Simulation summary

With r2SCAN, we obtain for face-centered cubic Pb (remark: doubtful) a N(E) within ~0.4 eV of E_F of 0.469 states/eV per atom.

Calculations on Rh3Sc [Pm-3m] with PBEsol yield a N(E) within ~0.4 eV of E_F of 0.920 states/eV per atom, a G_VRH of 93.57 GPa, a Young's modulus E in the Hill approximation of 244.8 GPa, an elastic stiffness coefficient c11 of 283.7 GPa, an elastic stiffness coefficient c12 of 177.6 GPa and an elastic stiffness coefficient c44 of 136.8 GPa.